First-principles data

Q: What does r2SCAN on HSE06 geometries give for the C–vacancy complex (C_Ge–Va_Ge) in Ge (at the measured lattice, charge -1, spin 1/2, about Cs symmetry, nucleus: Ge with 4 Ge at 2.44 to 2.45 Å, 6.43 Å from the atom with the most spin) (remark: sensitive to the k-mesh; the isotropic part lacks core polarization)?
A: The isotropic ⁷³Ge hyperfine coupling a is -2.38 MHz and the axial ⁷³Ge hyperfine coupling b (A∥ = a + 2b) is -0.69 MHz.